First-principles data

rev-vdW-DF2 run on α-cristobalite SiO2(101) with 4.9 single silanols per nm², band of the O-H stretch of weakly hydrogen-bonded OH bonded to Si (the higher in wavenumber of 2 such; 2 modes per cell) at the reacting site before the step O-H* + Ru(EtCp)(dmpd) → O-Ru(EtCp)* + Hdmpd (dmpd = 2,4-dimethylpentadienyl), 1.6 nm² cell finished: mean length of the stretching bonds = 0.976 Å
r²SCAN+rVV10 run on hydroxylated monoclinic HfO2(-111), with 2.3 terminal OH and 2.3 bridging OH per nm², band of the O-H stretch of hydrogen-bonded OH bonded to two Hf (the lower in wavenumber of 2 such; one mode per cell) at the reacting site after the step O-H* + Si(nPr)Cl3 → O-Si(nPr)Cl2* + HCl, 1.3 nm² cell (remark: not checked against measurements; the product may have lower forms) finished: infrared intensity (per cell, field normal to the surface) = 18 km/mol